Calculated properties

PtPd5 in P-62m, #189, on the lattice of Pd5Ni by PBEsol -> elastic constant C33 403.3 GPa, elastic constant C44 48.31 GPa, Poisson's ratio νH in the Hill approximation 0.402, polycrystalline longitudinal elastic wave velocity vl 4.929 km s⁻¹, isotropic aggregate VS 1.992 km s⁻¹, elastic Debye temperature θD 278.3 K
Ca4PSe2Cl in I4/mmm, #139 by r2SCAN -> elastic constant C33 80.59 GPa, elastic constant C44 26.84 GPa, Poisson's ratio νH in the Hill approximation 0.220, polycrystalline longitudinal elastic wave velocity vl 5.411 km s⁻¹, isotropic aggregate VS 3.243 km s⁻¹, elastic Debye temperature θD 362.1 K
RuHfI6 in P-31m, #162 by rev-vdW-DF2 -> elastic constant C33 43.93 GPa, elastic constant C44 7.29 GPa, Poisson's ratio νH in the Hill approximation 0.225
In8CoSc2 in P4/mmm, #123 by PBEsol -> elastic constant C33 124.3 GPa, elastic constant C44 27.19 GPa, Poisson's ratio νH in the Hill approximation 0.308, polycrystalline longitudinal elastic wave velocity vl 3.924 km s⁻¹, isotropic aggregate VS 2.068 km s⁻¹, elastic Debye temperature θD 249.4 K
MnCoHfSi2 in I-4m2 by r2SCAN -> elastic constant C33 313.0 GPa, elastic constant C44 99.37 GPa, Poisson's ratio νH in the Hill approximation 0.299, polycrystalline longitudinal elastic wave velocity vl 6.131 km s⁻¹, isotropic aggregate VS 3.285 km s⁻¹, elastic Debye temperature θD 458.6 K
Y3Si2C2 in I4/mmm by r2SCAN -> elastic constant C33 212.0 GPa, elastic constant C44 25.32 GPa, Poisson's ratio νH in the Hill approximation 0.308, polycrystalline longitudinal elastic wave velocity vl 5.896 km s⁻¹, isotropic aggregate VS 3.108 km s⁻¹, elastic Debye temperature θD 394.8 K
SrLiAs in P63/mmc by r2SCAN -> elastic constant C33 68.93 GPa, elastic constant C44 36.62 GPa, Poisson's ratio νH in the Hill approximation 0.172, polycrystalline longitudinal elastic wave velocity vl 4.826 km s⁻¹, isotropic aggregate VS 3.038 km s⁻¹, elastic Debye temperature θD 345.9 K
B6P3BiSb2 in P3m1, #156 by r2SCAN -> elastic constant C33 313.4 GPa, elastic constant C44 94.08 GPa, Poisson's ratio νH in the Hill approximation 0.174, polycrystalline longitudinal elastic wave velocity vl 6.807 km s⁻¹, isotropic aggregate VS 4.274 km s⁻¹, elastic Debye temperature θD 565.3 K
Ti3CrC2N2 in P3m1, #156 by PBEsol -> elastic constant C33 671.8 GPa, elastic constant C44 93.42 GPa, Poisson's ratio νH in the Hill approximation 0.283, polycrystalline longitudinal elastic wave velocity vl 9.282 km s⁻¹, isotropic aggregate VS 5.107 km s⁻¹, elastic Debye temperature θD 801.1 K
RaP2O6 in P-31m, #162, on the lattice of RaAs2O6 by HSE06 -> elastic constant C33 141.6 GPa, elastic constant C44 39.41 GPa, Poisson's ratio νH in the Hill approximation 0.185, polycrystalline longitudinal elastic wave velocity vl 5.608 km s⁻¹, isotropic aggregate VS 3.486 km s⁻¹, elastic Debye temperature θD 475.1 K
ZnIr4Ca2Si3 in P-4m2, #115, on the lattice of Ca2Ir4ZnGe3 by r2SCAN -> elastic constant C33 180.2 GPa, elastic constant C44 47.12 GPa, Poisson's ratio νH in the Hill approximation 0.313, polycrystalline longitudinal elastic wave velocity vl 4.572 km s⁻¹, isotropic aggregate VS 2.385 km s⁻¹, elastic Debye temperature θD 304.1 K
AgMn2Hf3 in P4/mmm, #123 by LDA -> elastic constant C33 217.4 GPa, elastic constant C44 38.45 GPa, Poisson's ratio νH in the Hill approximation 0.357, polycrystalline longitudinal elastic wave velocity vl 4.192 km s⁻¹, isotropic aggregate VS 1.975 km s⁻¹, elastic Debye temperature θD 262.5 K
Al8Cu in I4/mmm, #139 by PBEsol -> elastic constant C33 150.4 GPa, elastic constant C44 48.22 GPa, Poisson's ratio νH in the Hill approximation 0.280, polycrystalline longitudinal elastic wave velocity vl 6.785 km s⁻¹, isotropic aggregate VS 3.753 km s⁻¹, elastic Debye temperature θD 499.2 K
Zr3Se2 in I4/mmm, #139 by rVV10 -> elastic constant C33 53.58 GPa, elastic constant C44 33.26 GPa, Poisson's ratio νH in the Hill approximation 0.220, polycrystalline longitudinal elastic wave velocity vl 4.351 km s⁻¹, isotropic aggregate VS 2.608 km s⁻¹, elastic Debye temperature θD 304.2 K
TiZr4YGe4 in P4/m, #83 by PBEsol -> elastic constant C33 182.0 GPa, elastic constant C44 90.31 GPa, Poisson's ratio νH in the Hill approximation 0.245, polycrystalline longitudinal elastic wave velocity vl 5.675 km s⁻¹, isotropic aggregate VS 3.300 km s⁻¹, elastic Debye temperature θD 408.1 K
TlSe-type InTlTe2 by r2SCAN -> elastic constant C33 59.39 GPa, elastic constant C44 13.08 GPa, Poisson's ratio νH in the Hill approximation 0.262, polycrystalline longitudinal elastic wave velocity vl 2.406 km s⁻¹, isotropic aggregate VS 1.368 km s⁻¹, elastic Debye temperature θD 139.6 K; vs measured: Debye temperature = 148 K (TlSe type)
FeO4 in I-42m, #121 by r²SCAN+D3(BJ) -> elastic constant C33 32.40 GPa, elastic constant C44 8.55 GPa, Poisson's ratio νH in the Hill approximation 0.293
GeSi8C in R3m, on the lattice of SnSi8C by PBEsol -> elastic constant C33 193.8 GPa, elastic constant C44 54.36 GPa, Poisson's ratio νH in the Hill approximation 0.214, polycrystalline longitudinal elastic wave velocity vl 7.556 km s⁻¹, isotropic aggregate VS 4.556 km s⁻¹, elastic Debye temperature θD 560.2 K
InSrBa2O in P4/mmm, #123 by HSEsol -> elastic constant C33 68.69 GPa, elastic constant C44 27.49 GPa, Poisson's ratio νH in the Hill approximation 0.252, polycrystalline longitudinal elastic wave velocity vl 3.552 km s⁻¹, isotropic aggregate VS 2.046 km s⁻¹, elastic Debye temperature θD 216.3 K
PtCsO6I in P312, #149 by r2SCAN -> elastic constant C33 61.05 GPa, elastic constant C44 12.68 GPa, Poisson's ratio νH in the Hill approximation 0.317, polycrystalline longitudinal elastic wave velocity vl 3.991 km s⁻¹, isotropic aggregate VS 2.064 km s⁻¹, elastic Debye temperature θD 263.6 K
CaBaAsH in P6_3mc, #186 by r2SCAN -> elastic constant C33 31.31 GPa, elastic constant C44 23.57 GPa, Poisson's ratio νH in the Hill approximation 0.285, polycrystalline longitudinal elastic wave velocity vl 3.826 km s⁻¹, isotropic aggregate VS 2.099 km s⁻¹, elastic Debye temperature θD 228.3 K
Pd12NbZrSb2 in I4/mmm, #139 by PBEsol -> elastic constant C33 268.8 GPa, elastic constant C44 91.45 GPa, Poisson's ratio νH in the Hill approximation 0.339, polycrystalline longitudinal elastic wave velocity vl 4.971 km s⁻¹, isotropic aggregate VS 2.456 km s⁻¹, elastic Debye temperature θD 328.4 K
Nb3HfN2 in P4mm, #99 by HSE06 -> elastic constant C33 414.0 GPa, elastic constant C44 101.2 GPa, Poisson's ratio νH in the Hill approximation 0.281, polycrystalline longitudinal elastic wave velocity vl 6.271 km s⁻¹, isotropic aggregate VS 3.462 km s⁻¹, elastic Debye temperature θD 481.2 K
Ga2V6C in P4/mmm, #123 by r2SCAN -> elastic constant C33 288.8 GPa, elastic constant C44 117.4 GPa, Poisson's ratio νH in the Hill approximation 0.323, polycrystalline longitudinal elastic wave velocity vl 6.751 km s⁻¹, isotropic aggregate VS 3.453 km s⁻¹, elastic Debye temperature θD 493.4 K
SnZnTl2Se4 in I-42m, #121 by PBEsol -> elastic constant C33 79.22 GPa, elastic constant C44 13.93 GPa, Poisson's ratio νH in the Hill approximation 0.290, polycrystalline longitudinal elastic wave velocity vl 2.680 km s⁻¹, isotropic aggregate VS 1.459 km s⁻¹, elastic Debye temperature θD 163.3 K
Pt5CdSi in P4/mmm by PBEsol -> elastic constant C33 297.6 GPa, elastic constant C44 66.98 GPa, Poisson's ratio νH in the Hill approximation 0.361, polycrystalline longitudinal elastic wave velocity vl 4.307 km s⁻¹, isotropic aggregate VS 2.010 km s⁻¹, elastic Debye temperature θD 269.7 K
InYS2 in R-3m, #166 by PBEsol -> elastic constant C33 93.11 GPa, elastic constant C44 26.72 GPa, Poisson's ratio νH in the Hill approximation 0.260, polycrystalline longitudinal elastic wave velocity vl 4.320 km s⁻¹, isotropic aggregate VS 2.460 km s⁻¹, elastic Debye temperature θD 280.3 K
SnNi2La2SiAs2 in P4mm, #99 by PBEsol -> elastic constant C33 123.2 GPa, elastic constant C44 15.85 GPa, Poisson's ratio νH in the Hill approximation 0.336, polycrystalline longitudinal elastic wave velocity vl 4.142 km s⁻¹, isotropic aggregate VS 2.058 km s⁻¹, elastic Debye temperature θD 250.0 K
CuIr3Hf2Si4 in P-4m2, #115 by r2SCAN -> elastic constant C33 291.5 GPa, elastic constant C44 57.06 GPa, Poisson's ratio νH in the Hill approximation 0.391, polycrystalline longitudinal elastic wave velocity vl 4.718 km s⁻¹, isotropic aggregate VS 2.000 km s⁻¹, elastic Debye temperature θD 271.2 K
ordered Si1.5Sn0.5C in P3m1, #156 by HSE06 -> elastic constant C33 345.5 GPa, elastic constant C44 77.91 GPa, Poisson's ratio νH in the Hill approximation 0.228, Vickers hardness predicted by an empirical model 13.49 GPa, polycrystalline longitudinal elastic wave velocity vl 7.815 km s⁻¹, isotropic aggregate VS 4.640 km s⁻¹
Ni2Mo3Ru3 in P4mm, #99, on the lattice of W3Mo3Ni2 by PBEsol -> elastic constant C33 314.3 GPa, elastic constant C44 126.6 GPa, Poisson's ratio νH in the Hill approximation 0.274, polycrystalline longitudinal elastic wave velocity vl 5.780 km s⁻¹, isotropic aggregate VS 3.224 km s⁻¹, elastic Debye temperature θD 441.3 K
InNi2CoSb in P3m1, #156, on the lattice of PdNi2InSb by PBEsol -> elastic constant C33 172.8 GPa, elastic constant C44 44.19 GPa, Poisson's ratio νH in the Hill approximation 0.311, polycrystalline longitudinal elastic wave velocity vl 4.365 km s⁻¹, isotropic aggregate VS 2.286 km s⁻¹, elastic Debye temperature θD 301.6 K